Simulation summary

According to r2SCAN+rVV10//rev-vdW-DF2, Rh(211) slab with a CO adsorbate layer (1.07 nm² cell) (remark: at best metastable in rev-vdW-DF2; a forced packing, past saturation; may be far too high, as forms that rebuild the surface were set aside; the slab's lower magnetic state isn't used) has a mean adsorption energy per adsorbate (negative if bound) (17.8 per nm²) of -1.19 eV.
At the RPBE//rev-vdW-DF2 level, an adlayer of C6H6 on Al-terminated Al3Ti(110) (1.87 nm² cell) (remark: not checked against measurements; a forced packing, past saturation) shows a mean adsorption energy per adsorbate (negative if bound) (3.2 per nm²) of 1.23 eV.
At the RPBE//rev-vdW-DF2 level, 1,5-cyclooctadiene adsorbed as an adlayer on Ru(0001) (1.59 nm² cell, cod: 1,5-cyclooctadiene) (remark: not checked against measurements) shows a mean adsorption energy per adsorbate (negative if bound) (0.6 per nm²) of -0.12 eV, a mean adsorption energy per adsorbate (negative if bound) (1.3 per nm²) of 0.02 eV, a mean adsorption energy per adsorbate (negative if bound) (1.9 per nm²) of 0.19 eV and a mean adsorption energy per adsorbate (negative if bound) (3.1 per nm²) of 0.27 eV.
According to rev-vdW-DF2, a NO adsorbate layer on Si-terminated IrSi(011), indexed with b < a < c (1.57 nm² cell) (remark: not checked against measurements; the surface itself rearranges; lies above a mixture of thinner and denser layers in rev-vdW-DF2) has a mean adsorption energy per adsorbate (negative if bound) (8.9 per nm²) of -1.40 eV and a mean adsorption energy per adsorbate (negative if bound) (9.5 per nm²) of -1.34 eV.
According to optB88-vdW//rev-vdW-DF2, an adlayer of CH3 on Mo(110) (1.12 nm² cell) has a mean adsorption energy per adsorbate (negative if bound) (10.7 per nm²) of -1.91 eV.
According to rev-vdW-DF2, an adlayer of NO on the Al termination of Al3Ta(110) (1.4 nm² cell) (remark: not checked against measurements) has a mean adsorption energy per adsorbate (negative if bound) (0.7 per nm²) of -2.57 eV.
According to RPBE//rev-vdW-DF2, an adlayer of cod on Al-terminated θ-CuAl2(001) (1.46 nm² cell, cod: 1,5-cyclooctadiene) (remark: not checked against measurements; the surface itself rearranges; a forced packing, past saturation) has a mean adsorption energy per adsorbate (negative if bound) (4.1 per nm²) of 1.54 eV and a mean adsorption energy per adsorbate (negative if bound) (4.8 per nm²) of 3.04 eV.
At the rev-vdW-DF2 level, NH3 adlayer on Si-terminated MnP-type RhSi(011) (b < a < c) (1.58 nm² cell) (remark: not checked against measurements) shows a mean adsorption energy per adsorbate (negative if bound) (0.6 per nm²) of -1.16 eV, a mean adsorption energy per adsorbate (negative if bound) (2.5 per nm²) of -0.99 eV and a mean adsorption energy per adsorbate (negative if bound) (3.8 per nm²) of -0.81 eV.
At the RPBE//rev-vdW-DF2 level, C6H6 adsorbed on N/Ti-terminated TiN(100) (1.34 nm² cell) (remark: not checked against measurements) shows a mean adsorption energy per adsorbate (negative if bound) (0.7 per nm²) of 0.36 eV, a mean adsorption energy per adsorbate (negative if bound) (1.5 per nm²) of 0.40 eV, a mean adsorption energy per adsorbate (negative if bound) (2.2 per nm²) of 0.46 eV, a mean adsorption energy per adsorbate (negative if bound) (3.0 per nm²) of 0.39 eV and a mean adsorption energy per adsorbate (negative if bound) (4.5 per nm²) of 0.42 eV.
According to rev-vdW-DF2, an adlayer of CH3 on Al/Co-terminated CoAl(110) (0.91 nm² cell) (remark: not checked against measurements) has a mean adsorption energy per adsorbate (negative if bound) (9.9 per nm²) of -1.74 eV and a mean adsorption energy per adsorbate (negative if bound) (11.0 per nm²) of -1.56 eV.
According to RPBE//rev-vdW-DF2, CH3-covered Sc/Si-terminated ScSi(010) (c < a < b setting) (1.16 nm² cell) (remark: not checked against measurements) has a mean adsorption energy per adsorbate (negative if bound) (0.9 per nm²) of -1.90 eV, a mean adsorption energy per adsorbate (negative if bound) (3.4 per nm²) of -1.88 eV, a mean adsorption energy per adsorbate (negative if bound) (5.2 per nm²) of -1.69 eV, a mean adsorption energy per adsorbate (negative if bound) (6.9 per nm²) of -1.57 eV, a mean adsorption energy per adsorbate (negative if bound) (8.6 per nm²) of -1.29 eV and a mean adsorption energy per adsorbate (negative if bound) (13.8 per nm²) of -0.52 eV.
At the optB88-vdW//rev-vdW-DF2 level, an adlayer of chd on Ir(211) (1.82 nm² cell, chd: 1,3-cyclohexadiene) (remark: not checked against measurements) shows a mean adsorption energy per adsorbate (negative if bound) (3.8 per nm²) of -1.70 eV.
According to rev-vdW-DF2, an adlayer of NH3 on Mo/Si-terminated tetragonal MoSi2(110) (1.25 nm² cell) (remark: not checked against measurements; a forced packing, past saturation; the program warned about an electronic state) has a mean adsorption energy per adsorbate (negative if bound) (6.4 per nm²) of -0.73 eV and a mean adsorption energy per adsorbate (negative if bound) (7.2 per nm²) of -0.61 eV.
At the rev-vdW-DF2 level, CO adsorbed on Al/Ni-terminated NiAl(110) (0.94 nm² cell) (remark: not checked against measurements) shows a mean adsorption energy per adsorbate (negative if bound) (1.1 per nm²) of -1.29 eV, a mean adsorption energy per adsorbate (negative if bound) (4.3 per nm²) of -1.29 eV, a mean adsorption energy per adsorbate (negative if bound) (6.4 per nm²) of -1.27 eV, a mean adsorption energy per adsorbate (negative if bound) (8.5 per nm²) of -1.23 eV, a mean adsorption energy per adsorbate (negative if bound) (9.6 per nm²) of -1.14 eV and a mean adsorption energy per adsorbate (negative if bound) (10.7 per nm²) of -1.06 eV.
According to r2SCAN+rVV10//rev-vdW-DF2, an adlayer of CO on the Al termination of RuAl(100) (1.07 nm² cell) (remark: not checked against measurements) has a mean adsorption energy per adsorbate (negative if bound) (0.9 per nm²) of -0.86 eV, a mean adsorption energy per adsorbate (negative if bound) (5.6 per nm²) of -0.88 eV, a mean adsorption energy per adsorbate (negative if bound) (7.4 per nm²) of -0.89 eV, a mean adsorption energy per adsorbate (negative if bound) (11.2 per nm²) of -0.87 eV, a mean adsorption energy per adsorbate (negative if bound) (13.0 per nm²) of -0.77 eV and a mean adsorption energy per adsorbate (negative if bound) (14.9 per nm²) of -0.64 eV.
At the rev-vdW-DF2 level, a CH3 overlayer on the Al-terminated (110) face of γ-TiAl (1.37 nm² cell) (remark: not checked against measurements; the surface itself rearranges) shows a mean adsorption energy per adsorbate (negative if bound) (2.9 per nm²) of -2.00 eV, a mean adsorption energy per adsorbate (negative if bound) (5.8 per nm²) of -2.01 eV, a mean adsorption energy per adsorbate (negative if bound) (7.3 per nm²) of -1.97 eV and a mean adsorption energy per adsorbate (negative if bound) (10.2 per nm²) of -1.91 eV.
According to rev-vdW-DF2, an adlayer of tmeda on Si-terminated NiSi2(111) (1.15 nm² cell, tmeda: tetramethylethylenediamine) (remark: not checked against measurements) has a mean adsorption energy per adsorbate (negative if bound) (0.9 per nm²) of -1.52 eV and a mean adsorption energy per adsorbate (negative if bound) (2.6 per nm²) of -1.26 eV.
At the rev-vdW-DF2 level, an adlayer of AlCl on Pt(111) (1.29 nm² cell) (remark: not checked against measurements) shows a mean adsorption energy per adsorbate (negative if bound) (12.4 per nm²) of -2.75 eV.
According to rev-vdW-DF2, an adlayer of CO on Si/Ti-terminated C54-TiSi2(131) (axes a < b < c) (1.11 nm² cell) (remark: not checked against measurements; the surface itself rearranges; a forced packing, past saturation) has a mean adsorption energy per adsorbate (negative if bound) (14.5 per nm²) of -0.72 eV.
According to rev-vdW-DF2, an adlayer of NO on the Si termination of Mo3Si(110) (1.35 nm² cell) (remark: not checked against measurements; at best metastable in rev-vdW-DF2; a forced packing, past saturation; lies above a mixture of thinner and denser layers in rev-vdW-DF2; a structure isn't fully relaxed) has a mean adsorption energy per adsorbate (negative if bound) (14.8 per nm²) of -1.52 eV.
At the RPBE//rev-vdW-DF2 level, an adlayer of NO on Si-terminated tetragonal WSi2(112) (1.24 nm² cell) (remark: not checked against measurements; the surface itself rearranges; at best metastable in rev-vdW-DF2) shows a mean adsorption energy per adsorbate (negative if bound) (6.4 per nm²) of -1.80 eV, a mean adsorption energy per adsorbate (negative if bound) (7.2 per nm²) of -1.70 eV and a mean adsorption energy per adsorbate (negative if bound) (9.6 per nm²) of -1.24 eV.
At the optB88-vdW//rev-vdW-DF2 level, the NO overlayer on ZrSi2(021) (Si termination, c < a < b) (0.92 nm² cell) (remark: not checked against measurements; the surface itself rearranges; at best metastable in rev-vdW-DF2) shows a mean adsorption energy per adsorbate (negative if bound) (2.2 per nm²) of -2.92 eV, a mean adsorption energy per adsorbate (negative if bound) (7.6 per nm²) of -2.62 eV and a mean adsorption energy per adsorbate (negative if bound) (10.9 per nm²) of -2.39 eV.
At the r2SCAN+rVV10//rev-vdW-DF2 level, PF3 adsorbed on Al/Ir-terminated IrAl(110) (1.02 nm² cell) (remark: not checked against measurements) shows a mean adsorption energy per adsorbate (negative if bound) (1.0 per nm²) of -2.46 eV, a mean adsorption energy per adsorbate (negative if bound) (2.0 per nm²) of -2.50 eV, a mean adsorption energy per adsorbate (negative if bound) (2.9 per nm²) of -2.44 eV, a mean adsorption energy per adsorbate (negative if bound) (3.9 per nm²) of -2.42 eV, a mean adsorption energy per adsorbate (negative if bound) (4.9 per nm²) of -2.23 eV and a mean adsorption energy per adsorbate (negative if bound) (5.9 per nm²) of -2.00 eV.
According to RPBE//rev-vdW-DF2, an adlayer of CH3 on Si/Ti-terminated Ti5Si3(0001) (1.44 nm² cell) (remark: not checked against measurements; the surface itself rearranges; at best metastable in rev-vdW-DF2; its magnetic state may differ from rev-vdW-DF2's) has a mean adsorption energy per adsorbate (negative if bound) (11.1 per nm²) of -0.93 eV.